Simulation summary

crystal & space group & functional & remark & formation energy [eV/atom] \\
\hline
K2CdTiO4 & I-4 & r²SCAN+D3(BJ)-ATM & - & -2.29 \\
B1 H5 Mg1 & C2/c, monoclinic & RPA@r²SCAN & - & -0.19 \\
Ir1 Rh5 Ta1 W1 & Amm2, orthorhombic & PET-OMat-S (machine-learned potential) & - & -0.47 \\
Mg6AgGa2 & P-62m & MS2 & doubtful: it includes the strain energy of another functional's geometry & -0.14 \\
Co3 Ni4 Pd1 & Cm, monoclinic & DFT (PBEsol) & - & 0.05 \\
Y4FeZn3 & P4/mmm & r2SCAN meta-GGA & - & -0.24 \\
Ta3SnO8 & P2 & DFT (PBEsol) & - & -2.51 \\
Zr2PdSi2 & Immm & r2SCAN meta-GGA & - & -0.98 \\
Ga2 Mg1 O6 Si1 & P$\bar{6}$m2, hexagonal & MACE-MPA-0 (machine-learned potential) & doubtful: it includes the strain energy of another functional's geometry & -2.09 \\
carbon dioxide (CO$_{2}$) & Fm$\bar{3}$m, cubic & SevenNet-0 (machine-learned potential) & doubtful: it includes the strain energy of another functional's geometry & 1.95 \\
Al1 As3 In4 P2 & R3m, rhombohedral & MACE-MPA-0 (machine-learned potential) & - & -0.28 \\
Co3CuO & Pm-3m & RPA@PBEsol & doubtful: it includes the strain energy of another functional's geometry & -0.01 \\
Al2 Se1 Sn1 & I$\bar{4}$2d, tetragonal & LAK & - & -0.23 \\
C12H24P2Te2 & P-1 & DFT-LDA & doubtful: it includes the strain energy of another functional's geometry & -0.15 \\
AgCd2GaTe4 & Pm & LAK & - & -0.44 \\
Ni5 Pb1 Si1 & P4/mmm, tetragonal & DFT (PBEsol) & - & -0.16 \\